| Crystal | Symmetry | Theory | n-type DOS effective mass m_d* at the G₀W₀ level [m0] |
|---|---|---|---|
| ordered CdSn₀.₅Si₀.₅P₂ | I4̄ | G0W0 from r2SCAN, with spin-orbit coupling where it matters, at 300 K | 0.15 |
| bixbyite In2O3 | Ia-3 | G0W0 from r2SCAN, with spin-orbit coupling where it matters, at 300 K | 0.20 |
| Ag3AsSe4 | Pmn21 | G0W0 from r2SCAN, with spin-orbit coupling where it matters, at 300 K | 0.16 |
| Mg5SeS4 | R-3m | G0W0 from r2SCAN, with spin-orbit coupling where it matters, at 300 K | 0.71 |
| trirutile-type Ta₂MgO₆ | - | G0W0 from r2SCAN, with spin-orbit coupling where it matters, at 300 K | 4.34 |
| As₂Te₂Se | R3̄m | G0W0 from r2SCAN, with spin-orbit coupling where it matters, at 300 K | 0.14 |